Computed values

The (211) surface of CaO (space group Fm-3m) (bulk cleaved between layers separated by 0.98 Å, 15.6 Å slab with Ca and O in each outermost layer, after relaxation in the 1×1 cell, Ca lying 1.40 Å inward of the outermost atom) was studied in r2SCAN meta-GGA, where its atomic displacement along the outward surface normal from the bulk-truncated position equals 0.00 angstrom, its in-plane displacement from the bulk position equals 0.09 angstrom, its Bader charge equals 1.54 e and its minimum Ca-O distance equals 2.294 angstrom.